Simulation summary

SevenNet-0 (machine-learned potential) predicts that Ca4Rh2NiPdZn2 (space group Cm) has a transverse speed of sound in a polycrystal of 1.955 km/s and an elastic Debye temperature of 238.7 K.
DFT (r2SCAN) predicts that CsHS (space group P21/m) has a static permittivity of 6.
TPSS gives HfZrMo2 (space group P4/mmm) a volume of 18 Å³ per atom.
hybrid DFT (HSE06) predicts that Rb2Cu2HfS4 (space group C222) has a volume of 25 Å³ per atom.